Q: What does r²SCAN give for K$_3$SeF (space group No. 221)?
A: The directionally averaged hole effective mass (harmonic mean) is 0.931 m_0, the modulus of rigidity (Hill average) is 16.40 GPa, the aggregate Young's modulus Y (VRH) is 40.73 GPa, the C$_{11}$ is 59.44 GPa and the C$_{12}$ is 9.75 GPa.

Q: What does r²SCAN give for ZnCd$_3$Mg$_2$O$_6$ (space group No. 10) (-1% uniaxial deformation along [010]) (remark: doubtful)?
A: The directionally averaged hole effective mass (harmonic mean) is 0.798 m_0.

Task: estimate the r²SCAN result for ordered Mg$_{0.5}$Cd$_{0.5}$S$_{0.75}$Se$_{0.25}$ (space group No. 160) (in the Mg$_2$Zn$_2$S$_3$Se lattice).
Answer: directionally averaged hole effective mass (harmonic mean) 0.537 m_0 and median optical transition energy 7.183 eV

Task: estimate the r2SCAN+D3(BJ) result for C16H4Cl4N4 (space group P-1) (remark: doubtful).
Answer: directionally averaged hole effective mass (harmonic mean) 1.420 m_0

Q: What does HSE give for AgLa$_5$S$_8$ (space group No. 82) (+1.6% biaxial (100) strain at constant perpendicular cell length) (remark: doubtful)?
A: The directionally averaged hole effective mass (harmonic mean) is 1.096 m_0.

Task: estimate the rVV10 result for carbon dioxide (space group No. 205) (external pressure of 2 GPa) (remark: doubtful).
Answer: directionally averaged hole effective mass (harmonic mean) 3.612 m_0

Q: What does r²SCAN give for brookite TiO2 (space group Pbca) (+1.5% biaxial strain in the (001) plane)?
A: The directionally averaged hole effective mass (harmonic mean) is 1.575 m_0, the energy relative to the unstrained structure is 4.629 meV atom⁻¹ and the half-trace of the in-plane stress tensor (compression negative) is 4.845 GPa.
When unstrained TiO2 (anatase, I41/amd) is measured, the hole mass is 0.8 m_e.

Q: What does GGA-PBEsol give for SnCd$_2$Pb$_2$Se$_5$ (space group No. 160) (ordered R3m structure with 12% unlike-atom pairs) (remark: doubtful: the gap is so narrow that the bands may be inverted)?
A: The directionally averaged hole effective mass (harmonic mean) is 0.364 m_0.